First-principles data

| formula | space group | functional | volume [Å3/atom] |
|---|---|---|---|
| cubic HfMnRuPt | F-43m | r2SCAN meta-GGA | 16 |
| rhombohedral Ca4Pd2PtAg | R-3m | r2SCAN meta-GGA | 22 |